Calculated properties

## MoNiP6 (C2/m)
DFT (r2SCAN) results
remark: the magnetic order is undecided
net spin moment: 0.24 μB per atom